| Compound | Space group | Theory | Formation energy from the elements [eV/atom] |
|---|---|---|---|
| AgIrS2 | P-3m1, trigonal | PET-OMAD-S (machine-learned potential) | -0.21 |